{"compound": "C15 HfCo2", "space_group": "Fd-3m", "method": "r2SCAN + SOC", "spin contribution to the magnetization [T]": 0.58}
{"compound": "cubic NiRhCuZn", "space_group": "F-43m", "method": "r2SCAN + SOC", "spin contribution to the magnetization [T]": 0.14}
{"compound": "cubic MgMoFe4", "space_group": "F-43m", "method": "r2SCAN + SOC", "spin contribution to the magnetization [T]": 1.16}
{"compound": "cubic TiVWMn", "space_group": "F-43m", "method": "r2SCAN + SOC", "spin contribution to the magnetization [T]": 0.37}
{"compound": "trigonal Ti3CoNi2", "space_group": "P-3m1", "method": "r2SCAN + SOC", "spin contribution to the magnetization [T]": 0.20}
{"compound": "rhombohedral Cs2LiTi3F12", "space_group": "R-3m", "method": "r2SCAN + SOC", "spin contribution to the magnetization [T]": 0.12}
{"compound": "C15 TiCo2", "space_group": "Fd-3m", "method": "r2SCAN + SOC", "spin contribution to the magnetization [T]": 0.64}
{"compound": "Ti3MnCo2", "space_group": "P4/mmm", "method": "r2SCAN + SOC", "spin contribution to the magnetization [T]": 0.17}
{"compound": "cubic Ti2IrAl", "space_group": "F-43m", "method": "r2SCAN + SOC", "spin contribution to the magnetization [T]": 0.39}
{"compound": "cubic YScFe4", "space_group": "F-43m", "method": "r2SCAN + SOC", "spin contribution to the magnetization [T]": 0.88}
{"compound": "trigonal EuMg2OsH8", "space_group": "P-3m1", "method": "r2SCAN + SOC", "spin contribution to the magnetization [T]": 0.67}
{"compound": "cubic VMn", "space_group": "Pm-3m", "method": "r2SCAN + SOC", "spin contribution to the magnetization [T]": 0.11}